Computed values

When an ordered monolayer of the aminosilane C14H16F17NSi (O-H* + R-SiMe2(NMe2) → O-SiMe2R* + HNMe2, R = 1H,1H,2H,2H-perfluorodecyl) on hydroxylated rutile SnO2(110), with 4.7 terminal OH and 4.7 bridging OH per nm² is calculated with rev-vdW-DF2 (remark: not checked against measurements; sensitive to the slab's thickness; a small difference, which magnifies errors), the energy change per molecule added on taking the packing density from 2.33 to 3.11 per nm² (negative if energy is released) is 0.6 eV.